Crystal  Symmetry  Case  Functional  Result
tetragonal Ag$_{12}$InAl$_{3}$  P4/mmm  neutral Ag vacancy (site 4 of 5), relative to the pure elements, supercell of 32 atoms  r2SCAN meta-GGA  formation energy E$_{f}$ 0.7 eV
orthorhombic Au$_{8}$In$_{2}$SnPbSb$_{4}$  Cmmm  -  PET-OMat-S (machine-learned potential)  B$_{0}$ 65 GPa
trigonal CdZn$_{5}$SeTe$_{5}$  P3m1  neutral Se on the Te site (site 3 of 5), 36-atom host supercell  r2SCAN meta-GGA  average outward displacement of the defect's nearest neighbors -0.137 Å; maximum atomic displacement in the host lattice 0.147 Å
hexagonal TiAg$_{2}$ (10-11) surface  P6/mmm  6.7 Å thick film  rev-vdW-DF2  calculated energy gap 0.0 eV
rhombohedral BaPb$_{2}$C$_{2}$O$_{6}$F$_{2}$  R-3m  Cu substituting for Pb, site fraction 1/8  r2SCAN+rVV10  net μ$_{spin}$ per cell 1 μB; highest spin magnetic moment among all atomic sites 0.664 μB
tetragonal Sc$_{5}$Co$_{4}$Cu (101) surface  P4/mmm  12.0 Å thick film  HSE12s  work function φ 3.3 eV
Cs3KAg2Sb2  Pm  -  r2SCAN meta-GGA  formation energy from the elements -0.5 eV per atom
orthorhombic K$_{6}$O$_{2}$ClBr  Cmmm  neutral He interstitial, relative to the pure elements, supercell of 30 atoms  SevenNet-0 (machine-learned potential)  formation energy E$_{f}$ -0.7 eV